First-principles data

At the PET-OMAD-S (machine-learned potential) level, V_{Rh}^0 (14-fold site) in Ti3Rh4Au [R-3m] (supercell size: 32 atoms, reference: pure elements) shows a defect formation energy of 2.25 eV.
At the PET-OMat-S (machine-learned potential) level, Cu_{Ga}^0 (site 3 of 3) in Ca2Ni3CuGa4 [P-4m2] (supercell size: 30 atoms, reference: pure elements) shows a defect formation energy of 0.98 eV.
At the PBEsol level, V_{In}^0 (site 2 of 2) in In3AlP3As [Cm] (supercell size: 32 atoms, reference: pure elements) (remark: doubtful: the cell, or its vacuum, may be too small for this result) shows a defect formation energy of 3.18 eV.
According to r2SCAN, a neutral Ga-on-Al antisite (site 2 of 3) in Ga3Al3PAs5 [P1] (24-atom cell, from the pure elements) has a defect formation energy of 0.36 eV.
According to TM, O_{i}^0 in ScZr2ZnN [P4/mmm] (supercell size: 30 atoms, reference: pure elements) (remark: doubtful: it includes the strain energy of another functional's geometry) has a defect formation energy of -4.29 eV.
At the r2SCAN level, a neutral Sb vacancy (site 1 of 4) in Ga2AlSb3 [Pmm2] (24-atom cell, from the pure elements) (remark: doubtful) shows a defect formation energy of 3.55 eV.
According to r2SCAN, a neutral Ag vacancy (next to 7 Ag and 3 Se) in CsAg3Se2 [C2/m] (36-atom cell, from the pure elements) has a defect formation energy of 0.72 eV.
According to MS0, H_{i}^0 in Cs3H2Br [P-3m1] (supercell size: 24 atoms, reference: pure elements) (remark: doubtful: it includes the strain energy of another functional's geometry) has a defect formation energy of 0.99 eV.
At the PBEsol level, Cs_{i}^0 in CsLiCu2Br4 [I222] (supercell size: 32 atoms, reference: pure elements) shows a defect formation energy of -0.01 eV.
At the optB88-vdW level, V_{Pd}^0 (4-fold site) in RbPd2F5 [Imma] (supercell size: 32 atoms, reference: pure elements) (remark: doubtful: it includes the strain energy of another functional's geometry) shows a defect formation energy of 0.45 eV.
At the rVV10 level, Va_{V}^0 (site 1 of 3) in MoV3Se8 [Pm] (supercell size: 24 atoms, reference: pure elements) shows a defect formation energy of 3.37 eV.
At the MACE-MPA-0 (machine-learned potential) level, Fe_{P}^0 in YFe2GeP [I4mm] (supercell size: 25 atoms, reference: pure elements) shows a defect formation energy of 2.76 eV.
According to LDA, V_{Te}^0 (next to 4 Ag and 2 Bi) in Ag3BiTe4 [C2/m] (supercell size: 24 atoms, reference: pure elements) (remark: doubtful: it includes the strain energy of another functional's geometry) has a defect formation energy of 1.46 eV.
At the HSE06+D3(BJ) level, a neutral Te vacancy (3-fold site) in TeAs2 [P-3m1] (63-atom cell, Te-rich) (remark: doubtful: it includes the strain energy of another functional's geometry) shows a defect formation energy of 1.84 eV.
According to PBEsol, V_{N}^0 (site 3 of 4) in B3N2As [P3m1] (supercell size: 48 atoms, reference: pure elements) has a defect formation energy of 5.97 eV.
At the LDA level, P_{In}^0 (next to 4 As) in In2Al5P2As5 [Cm] (supercell size: 42 atoms, reference: pure elements) (remark: doubtful: it includes the strain energy of another functional's geometry) shows a defect formation energy of 2.00 eV.
At the HSE06 level, Sc_{Zn}^0 (site 1 of 2) in Sc4Zn3Al [R-3m] (supercell size: 32 atoms, reference: pure elements) (remark: doubtful: it includes the strain energy of another functional's geometry) shows a defect formation energy of 2.04 eV.
According to r2SCAN, Te_{Se}^0 (site 2 of 3) in Zn5SSe3Te [Cm] (supercell size: 30 atoms, reference: pure elements) has a defect formation energy of 0.73 eV.
According to r2SCAN, a neutral Ga-on-Mn antisite (11-fold site) in Mn3Ga4 [R-3m] (28-atom cell, Ga-rich) (remark: doubtful) has a defect formation energy of 0.55 eV.
At the r2SCAN level, V_{Se}^0 (next to 1 Sn and 2 Ti) in a sheet of ZrTi2SnSe8 (supercell size: 24 atoms, reference: pure elements) shows a defect formation energy of 0.94 eV.
According to HSE06, V_{Pd}^0 (site 2 of 4) in HfPd9Bi2 [P4/mmm] (supercell size: 24 atoms, reference: pure elements) (remark: doubtful: it includes the strain energy of another functional's geometry) has a defect formation energy of 0.83 eV.
At the PET-OMat-S (machine-learned potential) level, a neutral La interstitial in La3Pt4Ge2Si2 [Immm] (33-atom cell, from the pure elements) shows a defect formation energy of 2.85 eV.
According to PBEsol, V_{Br}^0 in Tl5Te2Br [I4/mcm] (supercell size: 32 atoms, reference: pure elements) has a defect formation energy of 2.46 eV.
At the LDA level, a neutral Zr vacancy in ZrNi2Zn3 [P6/mmm] (36-atom cell, from the pure elements) (remark: doubtful: it includes the strain energy of another functional's geometry) shows a defect formation energy of 4.45 eV.
At the PBEsol level, a neutral Ga vacancy in Ti3Ga [Pm-3n] (32-atom cell, Ga-rich) shows a defect formation energy of 3.91 eV.
At the LDA level, V_{Te}^0 (3-fold site) in RhAgTe4 [P2/m] (supercell size: 24 atoms, reference: pure elements) (remark: doubtful: it includes the strain energy of another functional's geometry) shows a defect formation energy of 1.86 eV.
At the HSE06+D3(BJ) level, a neutral O interstitial in 1T-PtSe2 [P-3m1] (27-atom cell, Se-rich) (remark: doubtful: it includes the strain energy of another functional's geometry) shows a defect formation energy of 0.07 eV.
According to HSE06, V_{Ga}^0 (next to 1 Ga, 1 Ir and 7 Sc) in Sc3IrGa3 [C2/m] (supercell size: 42 atoms, reference: pure elements) (remark: doubtful: it includes the strain energy of another functional's geometry) has a defect formation energy of 1.40 eV.
According to WC, a neutral Ca-on-Ba antisite in Ba2CaAu3Sn4 [P-4m2] (30-atom cell, from the pure elements) (remark: doubtful: it includes the strain energy of another functional's geometry) has a defect formation energy of 0.90 eV.
According to r2SCAN, a neutral Ni vacancy (site 3 of 3) in Ni7B3 [P63mc] (40-atom cell, B-rich) has a defect formation energy of 1.03 eV.
According to r2SCAN, S_{Hg}^0 in mercury indium sulfide (HgIn2S4) [Fd-3m] (supercell size: 28 atoms, reference: pure elements) has a defect formation energy of 2.00 eV.
At the PBEsol level, a neutral Zn-on-Hg antisite (site 2 of 2) in Cd3Hg2Zn3S8 [P3m1] (48-atom cell, from the pure elements) shows a defect formation energy of -1.33 eV.